formula	space group	case	functional	result
PbMg₂S₃	P3̄m1	+2% (0001) biaxial strain, out-of-plane dimension fixed	PET-OMAD-S (machine-learned potential)	energy relative to the unstrained structure 7.393 meV/atom; mean in-plane stress σ∥ (positive = tensile) 2.829 GPa
hexagonal LiO	P6₃/mmc	-1% [112̄0] uniaxial strain	WC	energy relative to the unstrained structure 0.372 meV/atom; σ (uniaxial, tension positive) -1.471 GPa